Formula & Case & Method & Remark & Ga 2p core-level binding energy shift relative to the Ga average in the defect-free film [eV] \\
\hline
Ga$_2$O$_3$ in the amorphous phase & Ga atom (with a share of the trapped electrons; neighbours O at 1.89, 1.90 and 1.90 Å; nearest metal Ga at 2.44 Å; 3.6 Å from the defect) at interstitial H (charge -1; as a hydroxyl; nearest metals Ga at 2.4 Å, Ga at 2.5 Å, Ga at 2.6 Å, Ga at 2.6 Å and Ga at 2.9 Å) & LAK ΔSCF on r2SCAN geometries & not checked against measurements; a learned potential made the glass; metals trap two of the electrons; includes a lasting rearrangement of the glass; without the cell's charged background, about 0.2 eV higher per unit of positive charge & -0.08 \\